{"formula": "an O vacancy near the interface of SiO2 on Si3N4", "case": "0.4 Å into the amorphous SiO2 from interface 1, at a site bonded to 2 Si", "xc": "HSE", "remark": "one site in one model; one charge is only metastable; this method missed its lab check; includes rebonding", "vertical level above valence band of amorphous Si3N4 (charge +1 to 0) [eV]": 1.54, "relaxation energy after the vertical transition (charge +1 to 0) [eV]": 1.99, "mass-weighted displacement ΔQ between the charge states (+1/0) [amu^½ Å]": 2.9}